Simulation summary

| crystal | space group | case | functional | remark | result |
|---|---|---|---|---|---|
| WVSi2 | Pmc21 | using the WTiSi2 cell parameters | PBE | - | average nearest-neighbor distance 2.514 Å; V-site bond length averaged over the 7 nearest neighbours 2.587 Å |
| NbSe2 | - | nanosheet, uniaxial strain of +2% parallel to the shortest primitive vector, no Poisson relaxation | PBE | - | average nearest-neighbor distance 2.615 Å; thickness t measured between outermost atomic centres 3.334 Å; minimum distance from Nb to its nearest neighbors 2.615 Å; maximum distance from Nb to its first-shell neighbors 2.628 Å |
| Cs2PbCdCl6 | P4/mmm | +1% biaxial strain in the (001) plane, other dimensions held | PBEsol | - | average nearest-neighbor distance 2.873 Å; minimum distance from Cl to its nearest neighbors 2.502 Å; maximum distance from Cl to its first-shell neighbors 2.764 Å |
| InAl2GaPAs3 | Pm | +1.5% biaxial (001) strain at constant perpendicular cell length | PBEsol | - | average nearest-neighbor distance 2.455 Å; minimum distance from P to its nearest neighbors 2.381 Å; maximum distance from P to its first-shell neighbors 2.564 Å |
| GeSi7 | Pmm2 | +1.5% shear strain between [100] and [010] | PBEsol | - | average nearest-neighbor distance 2.356 Å; minimum distance from Si to its nearest neighbors 2.348 Å; maximum distance from Si to its first-shell neighbors 2.395 Å |
| InGa4AlP6 | P3m1 | using the InGa4AlAs6 cell parameters | r²SCAN | - | average nearest-neighbor distance 2.471 Å; P-site bond length averaged over the 4 nearest neighbours 2.488 Å |
| CdZn3S3Se | Pm | +1.5% biaxial (001) strain at constant perpendicular cell length | PBEsol | - | average nearest-neighbor distance 2.378 Å; minimum distance from Zn to its nearest neighbors 2.320 Å; maximum distance from Zn to its first-shell neighbors 2.489 Å |
| MoS2 | - | nanosheet, -0.8% in-plane biaxial strain | PBEsol | - | average nearest-neighbor distance 2.386 Å; thickness t measured between outermost atomic centres 3.137 Å; minimum distance from Mo to its nearest neighbors 2.386 Å; maximum distance from Mo to its first-shell neighbors 2.386 Å |
| NdInOS | P4/nmm | using the NdNaOS cell parameters | PBEsol | - | average nearest-neighbor distance 2.600 Å; In-site bond length averaged over the 8 nearest neighbours 2.924 Å |
| Ba3ZrTi2O9 | Pmm2 | +1.12% shear strain between [010] and [100] | PBE | doubtful: the cell may not be fully relaxed | average nearest-neighbor distance 2.130 Å; minimum distance from Ti to its nearest neighbors 1.811 Å; maximum distance from Ti to its first-shell neighbors 2.061 Å |
| ordered GaSe0.5S0.5 | - | nanosheet, +1% in-plane biaxial strain | PBEsol | - | average nearest-neighbor distance 2.415 Å; thickness t measured between outermost atomic centres 4.694 Å; minimum distance from Ga to its nearest neighbors 2.380 Å; maximum distance from Ga to its first-shell neighbors 2.456 Å |
| GeSSe | - | nanosheet | PBEsol | - | average nearest-neighbor distance 2.456 Å; thickness t measured between outermost atomic centres 3.078 Å; lattice constant a 3.474 Å; b lattice parameter 6.030 Å; Ge-site bond length averaged over the 6 nearest neighbours 2.477 Å |
| Rb2TeO3 | C2/m | +2% biaxial (010) strain at constant perpendicular cell length | PBEsol | - | average nearest-neighbor distance 2.213 Å; minimum distance from O to its nearest neighbors 1.872 Å; maximum distance from O to its first-shell neighbors 1.875 Å |
| W3S4Se2 | - | nanosheet, +1.5% in-plane biaxial strain | PBEsol | - | average nearest-neighbor distance 2.434 Å; thickness t measured between outermost atomic centres 3.268 Å; minimum distance from S to its nearest neighbors 2.399 Å; maximum distance from S to its first-shell neighbors 2.418 Å |
| Mo6Cu7 | R-3m | +3% biaxial (0001) strain at constant perpendicular cell length | PBEsol | - | average nearest-neighbor distance 2.497 Å; minimum distance from Mo to its nearest neighbors 2.378 Å; maximum distance from Mo to its first-shell neighbors 3.084 Å |
| PdPt2Ni | Pmmm | using the CoPt2Ni cell parameters | PBE | - | average nearest-neighbor distance 2.622 Å; Pd-site bond length averaged over the 12 nearest neighbours 2.688 Å |
| In2Ga2NAs3 | Pm | +1% biaxial strain in the (100) plane, other dimensions held | PBEsol | - | average nearest-neighbor distance 2.307 Å; minimum distance from In to its nearest neighbors 2.186 Å; maximum distance from In to its first-shell neighbors 2.224 Å |
| SnI2 | - | nanosheet, using the PbI2 cell parameters | PBEsol | - | average nearest-neighbor distance 3.175 Å; thickness t measured between outermost atomic centres 3.593 Å; Sn-site bond length averaged over the 6 nearest neighbours 3.175 Å |
| CuAu-I ordered InGaAs2 | P-4m2 | +3% uniaxial strain along [110], other dimensions held | PBE | - | average nearest-neighbor distance 2.583 Å; minimum distance from In to its nearest neighbors 2.674 Å; maximum distance from In to its first-shell neighbors 2.674 Å |
| Co2Ni2Cu | R3m | +1.5% biaxial (0001) strain at constant perpendicular cell length | LDA | - | average nearest-neighbor distance 2.427 Å; minimum distance from Cu to its nearest neighbors 2.461 Å; maximum distance from Cu to its first-shell neighbors 2.497 Å |
| FeCo3 | Pmm2 | +1% biaxial (001) strain at constant perpendicular cell length | PBEsol | - | average nearest-neighbor distance 2.464 Å; minimum distance from Co to its nearest neighbors 2.457 Å; maximum distance from Co to its first-shell neighbors 2.512 Å |
| CaGe2 | R-3m | using the CaSi2 cell parameters | PBEsol | - | average nearest-neighbor distance 2.625 Å; Ge-site bond length averaged over the 3 nearest neighbours 2.475 Å |
| Ba2ZrMoO6 | Fm-3m | uniaxially strained by -3.6% along [111], zero transverse strain | PBEsol | - | average nearest-neighbor distance 2.157 Å; minimum distance from Zr to its nearest neighbors 2.078 Å; maximum distance from Zr to its first-shell neighbors 2.078 Å |
| Al6PAs3Sb2 | P3m1 | +1.6% biaxial (10-10) strain at constant perpendicular cell length | PBE | - | average nearest-neighbor distance 2.524 Å; minimum distance from Al to its nearest neighbors 2.423 Å; maximum distance from Al to its first-shell neighbors 2.730 Å |
| ordered W0.25Mo0.75N | P-6m2 | [11-20]–[1-100] shear strain: +1.2% | PBEsol | - | average nearest-neighbor distance 2.140 Å; minimum distance from Mo to its nearest neighbors 2.134 Å; maximum distance from Mo to its first-shell neighbors 2.228 Å |
| MoGa | P213 | using the MoSi cell parameters | r²SCAN | - | average nearest-neighbor distance 2.481 Å; Ga-site bond length averaged over the 13 nearest neighbours 2.787 Å |
| NbCrAlC | P-6m2 | +2.4% biaxial (11-20) strain at constant perpendicular cell length | r²SCAN | - | average nearest-neighbor distance 2.250 Å; minimum distance from Nb to its nearest neighbors 2.192 Å; maximum distance from Nb to its first-shell neighbors 2.208 Å |
| LaS | Fm-3m | on the lattice of LaSe | PBEsol | - | average nearest-neighbor distance 3.010 Å; S-site bond length averaged over the 6 nearest neighbours 3.010 Å |
| ordered PbSe0.5Te0.5 | R-3m | using the Hg2SeTe cell parameters | PBE | - | average nearest-neighbor distance 2.956 Å; Pb-site bond length averaged over the 6 nearest neighbours 2.990 Å |
| WSeTe | - | nanosheet | LDA | - | average nearest-neighbor distance 2.582 Å; thickness t measured between outermost atomic centres 3.481 Å; lattice constant a 3.365 Å; W-site bond length averaged over the 6 nearest neighbours 2.610 Å |
| W3MoO8 | - | sheet | PBEsol | - | average nearest-neighbor distance 2.032 Å; thickness t measured between outermost atomic centres 2.458 Å; lattice constant a 5.623 Å; O-site bond length averaged over the 3 nearest neighbours 2.036 Å |
| PtNiSi2 | Pm | [100]–[010] shear strain: +4.5% | PBEsol | - | average nearest-neighbor distance 2.348 Å; minimum distance from Ni to its nearest neighbors 2.296 Å; maximum distance from Ni to its first-shell neighbors 3.027 Å |